Within DFT-LDA, polar orthorhombic (Pca21) HfO2 with Ag on 6.25% of the cation sites and compensating vacancies on 4.69% of the O sites (stress-free, one quasi-random Hf30Ag2O61 cell) is found to have an average low-frequency dielectric constant at constant strain of 24.2, a static relative permittivity ε_r along the long axis a at constant strain of 21.9, a static dielectric constant along b at fixed strain of 23.6 and a static dielectric tensor component ε_33 at fixed strain, with 3 along the polar axis c of 27.1.
tetragonal ZrO2:Ga,V (P42/nmc, 9.38% Ga and 9.38% V relative to all cations) (stress-free, one quasi-random Zr26Ga3V3O64 cell) was studied in HSE (remark: the same calculation in r2SCAN+rVV10 missed its lab check; the tetragonal cell is distorted, and is tetragonal only on average; functionals disagree widely), where its average low-frequency dielectric constant at constant strain equals 28.7, its lowest principal static dielectric constant at constant strain equals 18.2, its intermediate principal low-frequency dielectric constant at constant strain, ionic plus electronic equals 29.3 and its maximum principal static dielectric constant, strain-clamped equals 38.5.
Within DFT-LDA, anatase TiO2 with 1 La for Ti and 1 interstitial Li in 16 formula units (lowest arrangement found, stress-free, space group P1, the ideal anatase cell's axes a ≤ b, single domain at 0 K and fixed strain) (remark: the same calculation in r2SCAN+rVV10 missed its lab check; the cell is polar, so this may be a frozen ferroelectric's response) is found to have a directionally averaged static relative permittivity ε_r of 38.5, a static dielectric constant ε_0 in the a direction of 42.3, a static dielectric constant along b of 47.9 and a static relative permittivity along the c axis of 25.3.
Within r²SCAN+rVV10, tetragonal ZrO2:Mg,Ta (P42/nmc, 6.25% Mg and 12.5% Ta relative to all cations) (stress-free, one quasi-random Zr26Ta4Mg2O64 cell) (remark: this method missed its lab check) is found to have an average low-frequency dielectric constant at constant strain of 46.2, a lowest principal static dielectric constant at constant strain of 19.2, an intermediate principal low-frequency dielectric constant at constant strain, ionic plus electronic of 57.7 and a maximum principal static dielectric constant, strain-clamped of 61.8.
Within GGA-PBEsol, Al-substituted m-phase Hf0.25Zr0.75O2 (P21/c) with an Al cation fraction of 6.25% and a compensating O-vacancy fraction of 1.56% (stress-free, one quasi-random Zr23Hf7Al2O63 cell) is found to have an average low-frequency dielectric constant at constant strain of 19.4, a lowest principal static dielectric constant at constant strain of 16.3, an intermediate principal low-frequency dielectric constant at constant strain, ionic plus electronic of 19.9 and a maximum principal static dielectric constant, strain-clamped of 21.9.
Within DFT-LDA, tetragonal Hf0.5Zr0.5O2:La,V (P42/nmc, 9.38% La and 9.38% V relative to all cations) (stress-free, one quasi-random Hf13Zr13La3V3O64 cell) (remark: the same calculation in r2SCAN+rVV10 missed its lab check; the tetragonal cell is distorted, and is tetragonal only on average) is found to have an average low-frequency dielectric constant at constant strain of 33.4, a lowest principal static dielectric constant at constant strain of 25.6, an intermediate principal low-frequency dielectric constant at constant strain, ionic plus electronic of 34.3 and a maximum principal static dielectric constant, strain-clamped of 40.2.
Within DFT-LDA, scandium and hydrogen co-doped monoclinic ZrO2 (P21/c) with cation-site and anion-site dopant fractions of 3.12% and 1.56% respectively (stress-free, one quasi-random Zr31ScO63H cell) is found to have an average low-frequency dielectric constant at constant strain of 19.2, a lowest principal static dielectric constant at constant strain of 15.8, an intermediate principal low-frequency dielectric constant at constant strain, ionic plus electronic of 20.0 and a maximum principal static dielectric constant, strain-clamped of 21.7.
tetragonal (P42/nmc) ZrO2 with Ba on 3.12% of the cation sites and W on 3.12% of the cation sites (stress-free, one quasi-random Zr30BaWO64 cell) was studied in DFT-LDA (remark: the same calculation in r2SCAN+rVV10 missed its lab check; functionals disagree widely), where its average low-frequency dielectric constant at constant strain equals 40.9, its lowest principal static dielectric constant at constant strain equals 23.6, its intermediate principal low-frequency dielectric constant at constant strain, ionic plus electronic equals 42.9 and its maximum principal static dielectric constant, strain-clamped equals 56.2.
Within r²SCAN+rVV10, Gd-substituted m-phase Hf0.25Zr0.75O2 (P21/c) with a Gd cation fraction of 6.25% and a compensating O-vacancy fraction of 1.56% (stress-free, one quasi-random Zr23Hf7Gd2O63 cell) is found to have an average low-frequency dielectric constant at constant strain of 18.9, a lowest principal static dielectric constant at constant strain of 15.9, an intermediate principal low-frequency dielectric constant at constant strain, ionic plus electronic of 19.5 and a maximum principal static dielectric constant, strain-clamped of 21.2.
polar orthorhombic HfO2 (space group Pca2_1) with 12.5% of the cations replaced by Al and 6.25% by Mo (stress-free, one quasi-random Hf26Al4Mo2O64 cell) was studied in DFT-LDA, where its average low-frequency dielectric constant at constant strain equals 23.9, its static relative permittivity ε_r along the long axis a at constant strain equals 19.3, its static dielectric constant along b at fixed strain equals 27.1 and its static dielectric tensor component ε_33 at fixed strain, with 3 along the polar axis c equals 25.3.
Within DFT-LDA, perovskite PbTiO3 with 1 Zr for Ti in 8 formula units (stress-free, space group P4mm, pseudocubic axes a ≤ b ≤ c, single domain at 0 K and fixed strain) (remark: the same calculation in r2SCAN+rVV10 missed its lab check; functionals give different forms of the perovskite cell; the cell is polar, so this may be a frozen ferroelectric's response) is found to have a directionally averaged static relative permittivity ε_r of 141, a static dielectric constant ε_0 in the a direction of 197, a static dielectric constant along b of 197 and a static relative permittivity along the c axis of 29.0.
Within DFT-LDA, m-Hf0.5Zr0.5O2 (P21/c) with 3.12% N and 3.12% F on the anion sublattice (stress-free, one quasi-random Hf16Zr16O60N2F2 cell) is found to have an average low-frequency dielectric constant at constant strain of 18.1, a lowest principal static dielectric constant at constant strain of 15.3, an intermediate principal low-frequency dielectric constant at constant strain, ionic plus electronic of 19.0 and a maximum principal static dielectric constant, strain-clamped of 20.2.
tetragonal HfO2:Al,Mo (P42/nmc, 6.25% Al and 3.12% Mo relative to all cations) (stress-free, one quasi-random Hf29Al2MoO64 cell) was studied in DFT-LDA (remark: the same calculation in r2SCAN+rVV10 missed its lab check; the tetragonal cell is distorted, and is tetragonal only on average; functionals disagree widely; the atoms moved further after the cell was relaxed, which leaves some stress), where its average low-frequency dielectric constant at constant strain equals 44.6, its lowest principal static dielectric constant at constant strain equals 19.2, its intermediate principal low-frequency dielectric constant at constant strain, ionic plus electronic equals 46.7 and its maximum principal static dielectric constant, strain-clamped equals 67.7.
HfO2 in the monoclinic P21/c structure, Sr content 3.12% of cation sites, oxygen-vacancy content 1.56% compensating and 3.12% uncompensated, per oxygen site (stress-free, one quasi-random Hf31SrO61 cell) was studied in r²SCAN (remark: not checked against measurements), where its average low-frequency dielectric constant at constant strain equals 18.0, its average ion-clamped dielectric constant ε_∞ equals 4.92, its lowest principal static dielectric constant at constant strain equals 15.0, its intermediate principal low-frequency dielectric constant at constant strain, ionic plus electronic equals 18.8 and its maximum principal static dielectric constant, strain-clamped equals 20.3.
polar orthorhombic (Pca21) ZrO2 with Sn on 6.25% of the cation sites ((111) film at +2% biaxial strain, one quasi-random Zr30Sn2O64 cell) was studied in r²SCAN (remark: not checked against measurements), where its average low-frequency dielectric constant at constant strain equals 28.2, its κ along the surface normal of the film (static, fixed strain) equals 27.2, its average ion-clamped dielectric constant ε_∞ equals 4.97, its static relative permittivity ε_r along the long axis a at constant strain equals 20.9, its static dielectric constant along b at fixed strain equals 30.7 and its static dielectric tensor component ε_33 at fixed strain, with 3 along the polar axis c equals 33.0.
t-Hf0.75Zr0.25O2:Sc (P42/nmc) with 12.5% Sc on the cation sublattice and 3.12% charge-compensating V_O on the O sublattice (stress-free, one quasi-random Hf21Zr7Sc4O62 cell) was studied in r²SCAN+rVV10 (remark: this method missed its lab check), where its average low-frequency dielectric constant at constant strain equals 37.0, its lowest principal static dielectric constant at constant strain equals 24.7, its intermediate principal low-frequency dielectric constant at constant strain, ionic plus electronic equals 38.8 and its maximum principal static dielectric constant, strain-clamped equals 47.5.
yttrium and hydrogen co-doped monoclinic HfO2 (P21/c) with cation-site and anion-site dopant fractions of 3.12% and 1.56% respectively (stress-free, one quasi-random Hf31YO63H cell) was studied in DFT-LDA, where its average low-frequency dielectric constant at constant strain equals 17.2, its lowest principal static dielectric constant at constant strain equals 14.2, its intermediate principal low-frequency dielectric constant at constant strain, ionic plus electronic equals 17.9 and its maximum principal static dielectric constant, strain-clamped equals 19.6.
perovskite BaTiO3 with 1 Ca for Ti and 1 O vacancy in 8 formula units (lowest arrangement found, stress-free, space group P1, pseudocubic axes a ≤ b ≤ c, single domain at 0 K and fixed strain) was studied in r²SCAN+rVV10 with PBEsol's Born charges and ε∞ (remark: this method missed its lab check; functionals give different space groups; the cell is polar, so this may be a frozen ferroelectric's response), where its directionally averaged static relative permittivity ε_r equals 76.0 and its static dielectric constant ε_0 in the a direction equals 185.
lanthanum and hydrogen co-doped monoclinic Hf0.5Zr0.5O2 (P21/c) with cation-site and anion-site dopant fractions of 3.12% and 1.56% respectively (stress-free, one quasi-random Zr16Hf15LaO63H cell) was studied in r²SCAN, where its average low-frequency dielectric constant at constant strain equals 19.3, its lowest principal static dielectric constant at constant strain equals 16.0, its intermediate principal low-frequency dielectric constant at constant strain, ionic plus electronic equals 20.1 and its maximum principal static dielectric constant, strain-clamped equals 21.7.
La-substituted m-phase Hf0.25Zr0.75O2 (P21/c) with a La cation fraction of 6.25% and a compensating O-vacancy fraction of 1.56% (stress-free, one quasi-random Zr23Hf7La2O63 cell) was studied in r²SCAN+rVV10, where its average low-frequency dielectric constant at constant strain equals 20.0, its lowest principal static dielectric constant at constant strain equals 16.6, its intermediate principal low-frequency dielectric constant at constant strain, ionic plus electronic equals 21.1 and its maximum principal static dielectric constant, strain-clamped equals 22.3.
t-Hf0.5Zr0.5O2:Na (P42/nmc) with 6.25% Na on the cation sublattice and 4.69% charge-compensating V_O on the O sublattice (stress-free, one quasi-random Hf15Zr15Na2O61 cell) was studied in r²SCAN+rVV10 (remark: this method missed its lab check; the tetragonal cell is distorted, and is tetragonal only on average; linear only in small fields), where its average low-frequency dielectric constant at constant strain equals 32.1, its lowest principal static dielectric constant at constant strain equals 28.0, its intermediate principal low-frequency dielectric constant at constant strain, ionic plus electronic equals 28.5 and its maximum principal static dielectric constant, strain-clamped equals 39.9.
Li-doped polar orthorhombic HfO2 (Pca2₁) with Li on 6.25% of cation sites and charge-compensating vacancies on 4.69% of O sites (stress-free, one quasi-random Hf30Li2O61 cell) was studied in r²SCAN (remark: the cell is held, and may deform if free), where its average low-frequency dielectric constant at constant strain equals 26.0, its static relative permittivity ε_r along the long axis a at constant strain equals 20.9, its static dielectric constant along b at fixed strain equals 24.5 and its static dielectric tensor component ε_33 at fixed strain, with 3 along the polar axis c equals 32.5.